We ran scalar-relativistic MP2 on the isolated neutral S–Ru diatomic system (lowest electronic state found, relative to the separate atoms) (remark: not checked against measurements) and found that its interaction potential at an internuclear distance of 0.7 Å is 449.8 eV, its interaction potential at an internuclear distance of 0.9 Å is 168.3 eV, its interaction potential at an internuclear distance of 1 Å is 100.5 eV, its interaction potential at an internuclear distance of 1.1 Å is 60.43 eV, its interaction potential at an internuclear distance of 1.2 Å is 35.56 eV and its interaction potential at an internuclear distance of 1.3 Å is 19.72 eV.
We ran PBE0-D3(BJ)/SMD//B3LYP-D4 on HF-induced Hf–N bond rupture in the oxidized hafnium nitride surface model Hf(OH)3-NHHf(OH)3 under aqueous conditions (3 further explicit waters, etchant at 1 mol/L, a path on which the metal first binds the new group) (remark: this method missed its lab check; rough, as its top isn't a saddle; the metal has fewer neighbors than in many solids, so may react far more easily than its film; the metal may hold too few waters; ωB97M-V's barriers on metals are below measured ones; forms with a further bridge, which can be much lower, were left out) and found that its effective activation Gibbs energy at 25 °C (maximum rise above the lowest preceding minimum, reactants included) is 42.8 kJ mol⁻¹ and its log10 of the Eyring rate constant per bond (s⁻¹) at 25 °C and 1 M etchant is 5.3.
We ran HSE on a vacant O site complexed with a vacant Hf site in ordered Hf0.5Zr0.5O2 [No. 7] (polar orthorhombic phase, Hf and Zr in alternate (001) planes, charge -1, spin 1/2, on the O site with 2 Hf and 1 Zr at a mean 2.11 Å, about C1 symmetry, nucleus: Zr with 7 O at 2.04 to 2.29 Å, 2.1 Å from the atom with the most spin) (remark: this charge is never the stable one; the isotropic part is numerically unsure by about 3 MHz; the isotropic part lacks core polarization) and found that its ⁹¹Zr Fermi contact term A_iso is 13.5 MHz.
We ran HSE06 on r2SCAN geometries on an H atom (of a hydroxyl; nearest O at 0.973 and 2.21 Å; its O has In at 2.11 Å (which has 6 O), In at 2.13 Å (6 O)) at interstitial H (charge +1; as a hydroxyl; nearest metals In at 2.6 Å, In at 2.6 Å, Ga at 2.7 Å, In at 3.1 Å and Zn at 3.2 Å) in amorphous In-Ga-Zn oxide (In:Ga:Zn = 10:1:1) (remark: such values missed their lab check, which had only other elements; a learned potential made the glass) and found that its C_Q(²H) is 0.276 MHz and its quadrupole asymmetry parameter η is 0.06.
When Te on Se's site in 2H-WSe2 [P63/mmc] (in the growth that favours it most, with chemical potentials relative to the elements of -0.17 eV for Te and -0.92 eV for Se) is calculated with r2SCAN+rVV10 with HSE06 band edges (remark: not checked against measurements), the defect formation energy at the valence band maximum (q = 0) is 0.17 eV and the defect formation energy at mid-gap is 0.17 eV.
When the fourth intermediate in the aqueous cleavage of the Si-N bond of Si(NH2)3-NHSi(CH3)3 (a cluster model of SiCN) by water (helped by H3PO4) (3 further explicit waters, etchant at 1 mol/L, associative path; at this point: adduct) is calculated with B3LYP-D4/C-PCM, the Si(central)–N(leaving) bond length is 1.758 angstrom.
When CH3/t-WSi2(112) (Si-terminated) is calculated with rev-vdW-DF2 (remark: this method missed its lab check), the energy of adsorption (negative = exothermic) is -2.90 eV and the ΔE_f [CH4(g)/H2(g) reference] is -0.44 eV.
When a free-standing (100) slab of tetragonal (P42/nmc) ZrO2 with 8 cation layers (indexed on a 3.6 × 3.6 × 5.2 Å cell, with 4 H2O taken up on each face per 37 Å² cell) is calculated with one-shot HSE06 on r2SCAN+rVV10 orbitals and geometries (remark: the same calculation in r2SCAN+rVV10 missed its lab check), the specific surface energy (mean of both faces, relative to the crystal and free H2O at 0 K) is -0.36 J m-2.
We ran r²SCAN on W on B's site in cubic BAs [F-43m] and found that its Bader charge of the W atom in charge state +1 is 0.89 e, its Bader charge of the W atom in charge state 0 is 0.82 e, its Bader charge of the W atom in charge state -1 is 0.74 e and its Bader charge of the W atom in charge state -2 is 0.68 e.
We ran B3LYP-D4/C-PCM with 12 explicit outer waters on [As(C2H4NO2)(OH)2] dissolved in water (seesaw, singlet, ligand bound by 1 amine N and 1 carboxyl O; ligand, in any protonation state: glycinate) and found that its mean arsenic–amine nitrogen bond length is 2.038 angstrom, its ⟨r(As–O_carboxyl)⟩ is 2.452 angstrom, its mean bond length ⟨As–OH⟩ is 1.817 angstrom, its no. of H-bonds donated to outer H₂O is 4 and its number of hydrogen bonds accepted from outer-sphere water molecules is 4.
We ran r2SCAN+rVV10 on CoCp2 adsorbed on bare RuAl(110) (coverage 1.00 per nm², reacted: split into CoC10H8 (on Ru) and 2 × H (on Ru), 2 C-H bonds opened) (remark: this method missed its lab check; other products may be lower) and found that its reactive adsorption energy from the gas (negative if exothermic) is -3.46 eV.
We ran r²SCAN on an In atom (neighbours O at 2.05, 2.06, 2.12, 2.19 and 2.32 Å; nearest metal Ga at 3.19 Å; 4.32 Å from the defect) at an O vacancy (charge +1; the missing O was bonded to 1 In and 2 Ga; nearest metals In at 1.8 Å, Ga at 1.8 Å, Ga at 2.8 Å, Ga at 3.2 Å and Zn at 3.6 Å) in a-InGaZnO4 at a low density of 4.75 g/cm³ (remark: a learned potential made the glass; this form is never the stable one in HSE06) and found that its integrated s spin density within the atom's PAW sphere is 0.004 electrons, its l = 1 projected spin population in the atom's PAW augmentation sphere is 0.002 electrons and its d component of the site-projected spin magnetisation (PAW sphere) is 0.001 electrons.
When the fourth intermediate in the aqueous cleavage of the Si-N bond of Si(NH2)2F-NHSiH3 (a cluster model of silicon nitride) by HF (3 further explicit waters, etchant at 1 mol/L, associative path; at this point: adduct) is calculated with ωB97M-V/SMD//B3LYP-D4, the Wiberg bond order between the central Si and the leaving N is 0.46, the partial charge on the central Si from IAO population analysis is 1.86 e, the intrinsic atomic orbital (IAO) charge of the departing nitrogen is -0.97 e and the Si–O Wiberg index for the newly created bond is 0.65.
We ran harmonic transition-state theory on rev-vdW-DF2 on the elementary step cyclo[C(CHCH)CHCHCHCHCH]* → cyclo[C(CHC)CHCHCHCHCH]* + H* on the Ru(10-15) surface (remark: this method missed its lab check on barriers) and found that its log₁₀ of the forward rate constant k_f (s⁻¹) at 200 °C is 10.7, its log₁₀ of the forward rate constant k_f (s⁻¹) at 300 °C is 11.3, its log₁₀ of the forward rate constant k_f (s⁻¹) at 400 °C is 11.7 and its log10(k_rev/s⁻¹) at 300 °C, per site at unit coverages is 5.6.
We ran GGA-PBEsol on a monovacancy complexed with a substitutional vanadium impurity in Mo (in the lowest form on its migration path) (remark: a rival form or path lies close; this method missed its lab check) and found that its lowest eigenvalue of the elastic dipole tensor (positive for lattice expansion) is -14.4 eV, its P_2, elastic dipole tensor eigenvalue with P_1 ≤ P_2 ≤ P_3 (positive for expansion) is -14.3 eV and its highest principal component of the elastic dipole tensor, P_max (positive for expansion of the host) is -14.0 eV.
We ran r2SCAN+rVV10 on Ba-doped, O-deficient tetragonal Hf0.5Zr0.5O2 (P42/nmc) with Ba on 9.38% of cation sites and compensating vacancies on 4.69% of O sites (stress-free, one quasi-random Zr15Hf14Ba3O61 cell) (remark: the tetragonal cell is distorted, and is tetragonal only on average) and found that its average effective coordination number of Ba is 7.5, its mean bond length of barium atoms is 2.599 angstrom, its average effective coordination number of Hf is 6.6, its mean bond length of hafnium atoms is 2.134 angstrom, its average effective coordination number of Zr is 6.7 and its mean bond length of zirconium atoms is 2.156 angstrom.
When the Σ11 (113)[1-10] symmetric tilt grain boundary in bcc W is calculated with r²SCAN, the largest interstitial site radius, taken to the nearest atomic centre rather than the atom's surface is 2.25 angstrom.
We ran LDA on r2SCAN+rVV10 geometries on substitutional Ca on the Hf site with a paired O vacancy at the 180° domain boundary on the (010) plane in polar Pca2₁ Hf0.5Zr0.5O2 (with the tetragonal pattern reversed and the polar layers in register, which is locally Pbca, cations ordered in planes that alternate along c, charge 0, defect at (0, 0, 0) and (0.25, -0.25, 0.25) of the non-polar parent's cell, 3-fold O site, one defect per 53 Å² of wall, wall moving with oxygen crossing the cation plane) (remark: not checked against measurements) and found that its energy barrier for the DW to step through the point defect, easy direction of motion is 0.769 eV, its ΔE‡ of the domain-wall step through the defect, harder direction is 0.892 eV, its largest overall uphill energy for the domain wall to get past the defect, easier of the two directions is 0.845 eV, its E_a for domain-wall motion past the defect (overall, hard direction) is 0.918 eV and its domain-wall motion barrier without the defect, for the same wall area is 0.766 eV.
When the reaction [C2H2O2]H* + RuO4 → [C2H2O2]ORuO2(OH)* at a full inhibitor layer of acetic acid (bound by AcOH → C2H3O2* + ½ H2; 6.7 per nm²) on pristine Cu(111) (1.48 nm² cell, gas at 10 Pa) is calculated with transition-state theory on r2SCAN+rVV10 (remark: not checked against measurements; from a constrained structure, not a true saddle; with estimated vibrations), the log k_b (base 10, backward reaction, s⁻¹) at 250 °C is 9.5.
When Fe [No. 229] (in shear on (001) along [100], other stresses relaxed) is calculated with RPBE (remark: not checked against measurements; functionals differ widely for this metal), the engineering shear strain γ_m corresponding to the stress maximum is 16.3 %.
We ran B2GP-PLYP-D3(BJ)//ωB97X-D3(BJ) on the removal of one chlorine atom from an isolated TaO2Cl molecule to leave TaO2 (remark: not checked against measurements) and found that its dissociation energy at 0 K is 4.56 eV.
We ran r2SCAN+rVV10 on BCl3 adsorbed on low-cristobalite SiO2(101) with a surface Si–CH3 density of 4.9 nm⁻² (coverage 0.61 per nm², intact) (remark: not checked against measurements) and found that its adsorption energy, defined as E(adsorbate/surface) − E(surface) − E(free adsorbate) is -0.25 eV.
We ran ωB97X-D3(BJ) on the transition state of the gas-phase reaction Al(CH3CH(CH3)O)(CH3)2 + HOSiH2OSiH2OH → Al(OSiH2OSiH2OH)(CH3)2 + CH3CH(CH3)OH (singlet path; path: proton relay through the neighboring OH; second reactant: a molecular model of a pair of neighbouring silanols; surface modeled: silica) and found that its forming Al–O bond length is 1.89 angstrom, its Mayer bond order of the incipient Al···O bond is 0.62, its H-O distance (shorter forming bond) is 1.18 Å, its H-O Mayer bond order (shorter forming bond) is 0.51, its H-O distance (longer forming bond) is 1.39 Å and its H-O Mayer bond order (longer forming bond) is 0.31.
We ran HSE06 ΔSCF on r2SCAN geometries on interstitial Ni in zinc blende Si0.5Ge0.5 (an ordered alloy, charge 0, atom: Ge with 4 Si at 2.39 to 2.46 Å and 1 Ni at 2.44 Å, 2.4 Å from the defect) (remark: such values missed their lab check; one k-point can split like atoms by about 0.3 eV) and found that its ΔE_B(Ge 2p) relative to the perfect crystal is -0.03 eV.
When a free-standing (101) slab of tetragonal (P42/nmc) HfO2 with 5 cation layers (indexed on a 3.6 × 3.6 × 5.2 Å cell, with 1 HF taken up on each face per 45 Å² cell) is calculated with r2SCAN+rVV10 (remark: not checked against measurements), the mean d(cation–F) for 1-coordinate F at the surface is 1.94 angstrom, the mean net atomic charge from Bader analysis for surface fluorine bound to 1 cation is -0.72 e, the mean bond distance from surface O to its 3 nearest-neighbor cations is 2.15 angstrom, the ⟨q_Bader⟩ of surface O_3c is -1.33 e, the mean bond distance from surface O to its 4 nearest-neighbor cations is 2.18 angstrom and the ⟨q_Bader⟩ of surface O_4c is -1.32 e.
We ran optB88-vdW//r2SCAN+rVV10 on the reaction BuPO3H2 → C4H10O3P* + H* (by C-H scission; BuPO3H2 = butylphosphonic acid) on bare Pt(111) (1.07 nm² cell) (remark: r2SCAN+rVV10 missed its lab check on barriers; its electronic state is in doubt) and found that its E_a from the adsorbed state is 1.07 eV and its transition-state energy relative to the separated reactants is -0.34 eV.
When a hydroxyl's O at interstitial H (charge +1) in amorphous In-Ga-Zn oxide (In:Ga:Zn = 3:1:2) is calculated with HSE06 ΔSCF on r2SCAN geometries (remark: a learned potential made the glass; without the cell's charged background, about 0.2 eV higher per unit of positive charge; some sites aren't minima in HSE06; some sites include a lasting rearrangement of the glass), the O 1s core-level shift (CLS) averaged over 22 sites and referenced to the mean O binding energy in the defect-free film is 1.51 eV, the ΔBE(O 1s) relative to the O mean in the defect-free film (min of 22 sites) is 0.74 eV, the O 1s binding energy minus its mean over O atoms in the defect-free film, highest of 22 sites is 2.10 eV, the mean shift in O 1s core-electron binding energy (ΔCEBE) across the 3 sites whose first coordination shell is 2 In, measured from the O average in the defect-free film is 1.46 eV, the site-averaged oxygen 1s core-electron binding energy shift (ΔCEBE) for the 7 sites bonded to 2 indium and 1 zinc atoms, relative to the oxygen mean in the defect-free film is 1.51 eV and the mean shift in O 1s core-electron binding energy (ΔCEBE) across the 5 sites whose first coordination shell is 3 In, measured from the O average in the defect-free film is 1.59 eV.
When an In atom (neighbours O at 2.05, 2.11, 2.15, 2.17 and 2.21 Å; nearest metal Zn at 2.99 Å; 2.37 Å from the defect) at an O vacancy (charge +2; the missing O was bonded to 3 In and 2 Zn; nearest metals Zn at 2.2 Å, In at 2.4 Å, In at 2.4 Å, Zn at 2.4 Å and In at 2.6 Å) in amorphous In-Zn oxide (In:Zn = 1:2) is calculated with r²SCAN (remark: not checked against measurements; a learned potential made the glass; without the cell's charged background, about 0.2 eV higher per unit of positive charge; with the core hole its sign may differ), the ΔE_B(In 1s, initial state) with respect to the pristine-film In average is 0.27 eV and the defect-induced initial-state shift in the In 1s binding energy of the same atom is 0.49 eV.
We ran PBEsol (partly with r2SCAN force constants) + T-matrix and Boltzmann transport on a vacancy on P's site in zinc-blende AlP [F-43m] (charge +1, no free-carrier scattering, 1e20 defects/cm³) (remark: the same calculation in r2SCAN missed its lab check on dopants that give free carriers; the defect's scattering is probably a little low; a lower structure may have been missed; this charge state may not be the stable one; rough, as an atom is too loosely held to be harmonic) and found that its avg. phonon-defect relaxation rate 1/τ_def (f = 1 THz) is 2.0 ns⁻¹, its avg. phonon-defect relaxation rate 1/τ_def (f = 1.5 THz) is 47 ns⁻¹, its avg. phonon-defect relaxation rate 1/τ_def (f = 2 THz) is 280 ns⁻¹, its avg. phonon-defect relaxation rate 1/τ_def (f = 3 THz) is 58 ns⁻¹, its avg. phonon-defect relaxation rate 1/τ_def (f = 4 THz) is 90 ns⁻¹ and its avg. phonon-defect relaxation rate 1/τ_def (f = 6 THz) is 130 ns⁻¹.
When an O atom (of a hydroxyl; neighbours Ga at 2.11 Å (which has 6 O), In at 2.18 Å (6 O), In at 2.51 Å (6 O); H at 1.008 Å; 1.01 Å from the defect) at interstitial H (charge +1; as a hydroxyl; nearest metals Ga at 2.5 Å, In at 2.5 Å, In at 2.6 Å, Ga at 2.7 Å and In at 2.8 Å) in amorphous In-Ga-Zn-O (In:Ga:Zn = 4:2:3) is calculated with LAK on r2SCAN geometries (remark: such values missed their lab check; a learned potential made the glass), the NQCC C_Q for ¹⁷O is -3.72 MHz and the quadrupole asymmetry parameter η is 0.64.
When H at the F position in rhombohedral YOF is calculated with DD-RSH-CAM (remark: a charge may not be stable; the carriers may be the host's own; the host's gap may be too wide), the ε(-1/0) − E_v is 7.45 eV, the E_c − ε(-1/0) is 1.07 eV, the ε(-2/-1) − E_v is 7.61 eV and the E_c − ε(-2/-1) is 0.91 eV.
When an In atom (bonded to 6 O; 3.63 Å from the defect) at interstitial H (charge +1; as a hydroxyl; nearest metals In at 2.6 Å, In at 2.6 Å, In at 2.7 Å, In at 3.2 Å and In at 3.5 Å) in amorphous In-Ga-Zn oxide (In:Ga:Zn = 4:1:1) is calculated with r²SCAN (remark: such values missed their lab check, which had only other elements; a learned potential made the glass; the structure isn't a minimum in HSE06), the ¹¹⁵In NMR quadrupolar coupling parameter C_Q is 162 MHz and the quadrupole asymmetry parameter η is 0.89.